Calculated properties

r2SCAN+SOC predicts that trigonal Co₃Si₂ (P3̄m1, No. 164) has a density of states within about 0.4 eV of the Fermi level of 0.391 states/eV per atom. HISS predicts that triclinic Mo₂Se₃Te (P1̄, No. 2) has a density of states within about 0.4 eV of the Fermi level of 0.124 states/eV per atom. PBEsol gives the point defect Co_Bi in tetragonal scheelite bismuth vanadate (I4₁/a, No. 88) (substituted fraction x = 1/4) (remark: doubtful) a calculated widest gap near the Fermi level of 0.676 eV. r2SCAN gives the neutral point defect Ta_Ti (site 2 of 3) in triclinic Ti₅TaC₅ (P1̄, No. 2) (33-atom supercell) a mean outward shift of the defect site's first shell of neighbours of 0.015 Å and a largest shift of a host atom of 0.021 Å.